Simulation summary

We ran r2SCAN molecular dynamics on one impact of a neutral 14.3 eV Xe atom on bare Pt(111) surface (45° off normal, 0 K slab, initial line of flight 1.37 and 0.74 Å from two Pt atoms of the top layer, depth z positive into the slab from the outermost host atom) (remark: one trajectory, not a mean) and found that its gain in potential energy (at 337.4 fs) is 1.89 eV.

When the recoil ejection of Cl from the surface of clean W(110) surface after addition of 4.7 Cl/nm² (single recoil event of 4.457 eV, outermost Cl knocked outward at 0° to the surface normal, 3 Cl-W bonds to the substrate, 0.85 nm² supercell at 0 K) is calculated with r2SCAN molecular dynamics, the gain in potential energy (at 10.52 fs) is 0.63 eV, the gain in potential energy (at 23.13 fs) is 1.64 eV, the gain in potential energy (at 38.07 fs) is 2.46 eV, the gain in potential energy (at 52.86 fs) is 2.96 eV, the gain in potential energy (at 73.99 fs) is 3.36 eV and the gain in potential energy (at 98.76 fs) is 3.59 eV.

We ran r2SCAN molecular dynamics on one impact of a neutral 25 eV Ar atom on H-terminated Si(100)-(2×1) (one H per dimer atom) (incident along the normal, on a line that passes 0.35 Å from H 1.4 Å above the top and 0.28 Å from Si at the top, slab at 0 K, depths below the host's highest atom, negative above it) (remark: one trajectory, not a mean) and found that its gain in potential energy (at 394.8 fs) is 13.12 eV.